Computed values

With r²SCAN+U+rVV10, we obtain for thallium vanadium chloride (Tl₃V₂Cl₇) (Cmmm, orthorhombic) a hole effective mass along the a axis of 6.8 mₑ, a m_h* along c of 7.1 mₑ and an effective hole mass parallel to b of 8.9 mₑ.
Calculations on potassium plutonium nitride (KPuN₂) (R3̄m, rhombohedral) with DFT (r2SCAN) yield a wavelength of the dip in R(λ) of 630 nm and a reflectance at the dip minimum of 15 %.
Calculations on Ti3Pd2In3 (P-62m) with DFT (r2SCAN) (remark: metallic, and in good metals electrons carry most of the heat) yield a K/μ of 2.12, a compressional wave velocity of 4.92 km/s, a transverse acoustic velocity of 2.65 km/s, a mean sound speed of 2.95 km/s, a characteristic Debye temperature Θ of 335 K and a minimal lattice thermal conductivity (k_min) of 0.82 W/(m·K).
Calculations on the Mg-Ag-Au compound Mg₅AgAu₃ (P6₃/mcm, hexagonal) with DFT (r2SCAN) yield a N(E_F) with SOC of 0.26 per eV per atom.
Calculations on CaNiIn (C2/m) with DFT (r2SCAN) yield an unscreened Drude plasma energy of 3.82 eV, a lowest principal unscreened plasma frequency of 2.71 eV, an energy of the lowest plasmon mode of 11.27 eV, a plasmonic figure of merit −ε′/ε″ at 633 nm of 0.41, a solar energy absorption of an opaque layer of 40 % and a visible transmittance T_vis at a film thickness of 10 nm of 34 %.
With DFT (r2SCAN), we obtain for Ca3PdPt6B2 (R-3m) a real part of the relative permittivity at 633 nm of -8.7 and an imaginary part of the dielectric function at 633 nm of 17.
Calculations on magnesium iron aluminum oxide (MgFeAlO₄) (P4₁22, tetragonal) with r²SCAN+U yield a mean atomic volume of 10.0 A^3/atom.
Calculations on the Y-Cr-Al compound YCrAl₁₁ (C2/m, monoclinic) with DFT (r2SCAN) yield a principal component of the electric field gradient at the yttrium site of -3.50 ×10²¹ V/m², an EFG asymmetry (Y) of 0.48, a principal component of the electric field gradient at the chromium site of 1.44 ×10²¹ V/m², an EFG asymmetry (Cr) of 0.28, an absolute value of eQV_zz/h at the chromium nucleus of 5.22 MHz and a highest ν_NQR(Cr) of 2.65 MHz.
Calculations on barium copper vanadium oxide (BaCuV₂O₇) (Pnma, orthorhombic) with DFT (r2SCAN) yield a CBM effective mass of 9.10 mₑ.
Calculations on palladium silicide (Pd₁₃Si₂) (P1̄, triclinic) with DFT (r2SCAN) yield an average atomic basin volume of palladium from Bader analysis of 15.5 Å³ and an average atomic basin volume of silicon from Bader analysis of 9.3 Å³.
With r²SCAN shifted to the HSE06 gap + spin-orbit coupling, we obtain for rubidium bismuth fluoride (Rb₄BiF) (Cmcm, orthorhombic) an index of refraction for a-polarized light (589 nm) of 2.35, a refractive index n_b at 589 nm of 2.36 and a c-axis refractive index at 589 nm of 2.08.
Calculations on thallium indium vanadium bromide (Tl₂InVBr₆) (P1̄, triclinic) with r²SCAN+U+rVV10 shifted to the HSE06 gap yield a long-wavelength index of refraction of 2.29, an ε_∞ of 5.24, a n at 589 nm of 2.12, a long-wavelength Δn of 0.169, a birefringence Δn at 589 nm of 0.459 and an optical absorption edge at 1 μm⁻¹ (direct transitions only) of 1.54 eV.
With r²SCAN+rVV10, we obtain for C40H24F4N2O8Ru2 (P-1) a degree of spin polarization of the current of -100 %.
With DFT (r2SCAN), we obtain for La2Rh5GaB2 (P4/mbm) a Ga 4s orbital occupancy per atom of 1.1, an occupied Ga 4s band center relative to the Fermi level of -6.78 eV, a Ga 4p orbital occupancy per atom of 2.2, an occupied Ga 4p band center relative to the Fermi level of -2.80 eV, a B 2p orbital occupancy per atom of 2.3 and an occupied B 2p band center relative to the Fermi level of -4.01 eV.
With DFT (r2SCAN), we obtain for cerium zinc germanide (Ce₂Zn₆Ge₃) (P6̄2m, hexagonal) an average net Bader charge per Ce atom of 1.42 e, an average net Bader charge per Zn atom of 0.03 e and an average net Bader charge per Ge atom of -1.00 e.
With DFT (r2SCAN), we obtain for rubidium iridium oxide (Rb₃IrO₆) (P4/mnc, tetragonal) an average atomic basin volume of rubidium from Bader analysis of 25.8 Å³, an average atomic basin volume of iridium from Bader analysis of 9.4 Å³ and an average atomic basin volume of oxygen from Bader analysis of 16.4 Å³.
Calculations on strontium plutonium fluoride (SrPuF₅) (C2/c, monoclinic) with r²SCAN+U yield a theoretical bandgap energy of 1.93 eV.
With DFT (r2SCAN), we obtain for the Ca-Cu-In compound Ca₃Cu₂In₉ (Immm, orthorhombic) a Cu 3d orbital occupancy per atom of 9.8, an occupied Cu 3d band center relative to the Fermi level of -3.13 eV, an In 5s orbital occupancy per atom of 1.2, an occupied In 5s band center relative to the Fermi level of -5.96 eV, an In 5p orbital occupancy per atom of 2.4 and an occupied In 5p band center relative to the Fermi level of -3.01 eV.
Calculations on C₁₅H₁₆N₂O₂ (P1̄, triclinic) with r²SCAN+rVV10 yield a nearest-neighbour H–N distance of 1.02 Å, a nearest-neighbour C–H distance of 1.08 Å, a nearest-neighbour C–O distance of 1.26 Å, a nearest-neighbour C–N distance of 1.33 Å and a C–C nearest-neighbor distance of 1.37 Å.
With DFT (r2SCAN), we obtain for the Hf-Ru-Ir-Ga compound HfRuIrGa (F4̄3m, cubic) an absorptive part of the interband relative permittivity at 3 eV of 13 and an absorptive part of the interband relative permittivity at 5 eV of 18.
With DFT (r2SCAN), we obtain for francium lithium rhodium fluoride (Fr₂LiRh₃F₁₂) (R3̄m, rhombohedral) an average net Bader charge per Fr atom of 0.96 e, an average net Bader charge per Li atom of 0.93 e, an average net Bader charge per Rh atom of 1.69 e and an average net Bader charge per F atom of -0.66 e.
With r²SCAN+rVV10, we obtain for potassium terbium bismuth telluride (K₃TbBi₂Te₆) (C2/m, monoclinic) (remark: 4f levels left out) a theoretical direct band gap of 2.24 eV.
With DFT (r2SCAN), we obtain for the 119Sn Mössbauer spectrum of thorium tin nitride (Th₃SnN₃) (C2/m, monoclinic) an isomeric shift of Sn referred to CaSnO₃ or SnO₂ of 2.04 mm/s, an electric quadrupole splitting at the tin nucleus of 1.92 mm/s, a principal component of the electric field gradient at the tin site of -22.3 ×10²¹ V/m² and an EFG asymmetry (Sn) of 0.48.
Calculations on the Y-Ni-Sn compound Y₃Ni₆Sn₅ (Immm, orthorhombic) with DFT (r2SCAN) yield a width of the hyperbolic region of 0.00 eV and an interband ε_2 averaged over 800–2500 nm of 32.
Calculations on rubidium cerium niobium oxide (Rb₃CeNb₂O₈) (P3̄m1, trigonal) with r²SCAN+U yield a nearest-neighbour Nb–O distance of 1.79 Å, a nearest-neighbour Ce–O distance of 2.39 Å and a nearest-neighbour Rb–O distance of 2.64 Å.
Calculations on potassium sodium aluminum oxide (K₂NaAlO₃) (Cmme, orthorhombic) with r²SCAN shifted to the HSE06 gap yield an index of refraction for a-polarized light (589 nm) of 1.63, a refractive index n_b at 589 nm of 1.62 and a c-axis refractive index at 589 nm of 1.61.
Calculations on the Ca-Mg-Zn compound Ca₅MgZn₂ (I4/mcm, tetragonal) with DFT (r2SCAN) yield a mean atomic volume of 31.5 A^3/atom.
Calculations on barium strontium tin sulfide (Ba₂SrSnS₄) (Imma, orthorhombic) with r²SCAN+rVV10 yield a formation energy of -1.92 eV/atom.
Calculations on the 193Ir Mössbauer spectrum of Zr2Cr3Ir (Cmcm) with DFT (r2SCAN) yield an isomer shift (IS) at the Ir site relative to Ir metal of 1.78 mm/s.
With DFT (r2SCAN), we obtain for MgPdIn2 (Cmcm) a theoretical bandgap energy of 0.00 eV.
Calculations on SrMnNiP2 (I-4m2) with DFT (r2SCAN) yield a Mn 3d orbital occupancy per atom of 5.7, an occupied Mn 3d band center relative to the Fermi level of -3.13 eV, a Ni 3d orbital occupancy per atom of 8.9, an occupied Ni 3d band center relative to the Fermi level of -2.19 eV, a P 3p orbital occupancy per atom of 4.2 and an occupied P 3p band center relative to the Fermi level of -3.86 eV.
Calculations on La₂SbO (P4/nmm, tetragonal) with r²SCAN+rVV10 yield a real part of the relative permittivity at 633 nm of 7.6 and an imaginary part of the dielectric function at 633 nm of 3.2.